DFT results

Formula	Case	Functional	Remark	¹¹⁵In NMR quadrupolar coupling parameter C_Q [MHz]
reduced-density amorphous InGaZnO₄ (ρ = 5.24 g cm⁻³)	In atom (bonded to 5 O; 3.74 Å from the defect) at interstitial H (charge -1; as H on metal; nearest metals Zn at 1.6 Å, Zn at 2.6 Å, Ga at 2.7 Å, Zn at 3.1 Å and In at 3.1 Å)	LAK on r2SCAN geometries	such values missed their lab check, which had only other elements; a learned potential made the glass; usually not the lowest form at this charge	194